Simulation summary

GeSi3O8 (Cmmm), -1.5% biaxial strain in the (001) plane by PET-MAD-S 1.6 (machine-learned potential) → average volume per atom 8 A^3/atom
PbMgSeTe (R3m), on the lattice of PbCdSeTe by DFT-PBEsol → nearest-neighbor distance averaged over all atoms 2.936 Å, mean distance d$_{avg}$ of the 6 nearest atoms from the Mg site 2.910 Å
BiTlCs$_2$Br$_6$ (Fm$\bar{3}$m, #225), biaxial ε$_∥$ = +0.75%, (001) plane by DFT-PBE → average volume per atom 45 A^3/atom
VAsCl, 2D sheet by HSEsol → largest atomic spin magnetic moment 1.293 Bohr magnetons
stannous iodide (R$\bar{3}$m, #166), at the lattice parameters of PbI$_2$ by rVV10 → nearest-neighbor distance averaged over all atoms 3.252 Å, mean distance d$_{avg}$ of the 6 nearest atoms from the Sn site 3.252 Å
ScCu3Ga2O6 (C2/m) by SevenNet-0+D3(BJ) (machine-learned potential) (remark: without LO-TO splitting) → highest-frequency Γ mode without LO–TO splitting 696 cm-1
ZrGa$_2$BaO$_6$ (P4/mmm, #123) by DFT-PBEsol → formation energy per atom -2.3 eV/atom
W$_2$Nb$_2$Se$_5$Te$_3$ (P3m1, #156) by DFT-r2SCAN → DOS within ~0.4 eV of E$_F$ 0.401 states/eV per atom
AlTi$_4$GeC$_2$ (P$\bar{6}$m2, #187) by PET-OMat-S (machine-learned potential) → average volume per atom 14 A^3/atom
HfGe$_2$SiO$_8$ (Pmmm, #47) by DFT-PBEsol → hole effective mass m$_h$* harmonically averaged over directions 1.747 m0
MoWO$_4$ (P$\bar{6}$m2, #187), biaxial ε$_∥$ = -2%, (0001) plane by PBE+D3(BJ) (remark: doubtful) → total energy per atom referenced to zero strain 20.81 meV atom⁻¹
MnLiAs (P4/nmm, #129) by DFT-r2SCAN → average volume per atom 17 A^3/atom
WSSe (P-3m1) by PBE+D3(BJ) → average volume per atom 19 A^3/atom
tellurium (C2/m, #12) by DFT-PBEsol → unit-cell edge length a 7.544 Å, b 4.356 Å, c 5.671 Å, calculated density 6.821 g/cm^3, nearest-neighbor distance averaged over all atoms 3.122 Å, angle between the a and c axes of the conventional cell 90.01 ° [experiment: Te (A8, P3121): density 6.23 g/cm³ (X-ray)]
Ga3Al4PAs6 (Cm), +2% biaxial strain in the (100) plane, other dimensions held by HSE06@PBE → theoretical band gap 1.5 eV
rutile GeO2 (P42/mnm), -1% biaxial strain in the (100) plane by HSE06@PBE → theoretical band gap 3.2 eV [experiment: unstrained GeO2 (rutile, P42/mnm): band gap 4.68 eV]
SiGe (P6$_3$/mmc, #194) by PET-OMat-S (machine-learned potential) → average volume per atom 18 A^3/atom
VLi$_2$O$_3$ (Cc, #9), ferromagnetic (001) planes stacked antiferromagnetically by DFT-r2SCAN → largest atomic spin magnetic moment 0.721 Bohr magnetons
2H-tungsten(IV) selenide (P6$_3$/mmc, #194), P = 6 GPa by GFN1-xTB (tight binding) → wavenumber of the lowest-lying optical phonon at the Brillouin zone centre (negative if imaginary) 39.78 cm-1
Ga$_3$In$_2$YSc$_3$N$_9$ (P31m, #157), at the lattice parameters of Sc$_3$YIn$_2$Al$_3$N$_9$ by DFT-PBEsol → nearest-neighbor distance averaged over all atoms 2.156 Å, mean distance d$_{avg}$ of the 6 nearest atoms from the Ga site 2.150 Å
cubic caesium lead bromide (Pm$\bar{3}$m, #221), +2% uniaxial deformation along [110] by HSE06@PBE → theoretical lowest direct bandgap 1.948 eV
Br$_2$Cl$_3$F$_3$ (Cm, #8) by DFT-PBEsol → theoretical lowest direct bandgap 1.468 eV
TiCuRbN$_2$ (P$\bar{4}$m2, #115), biaxial ε$_∥$ = +1.6%, (110) plane by GW (G0W0@LDA) → theoretical band gap 1.2 eV
YSc$_4$N$_5$ (Immm, #71) by DFT-r2SCAN → bulk modulus K 201 GPa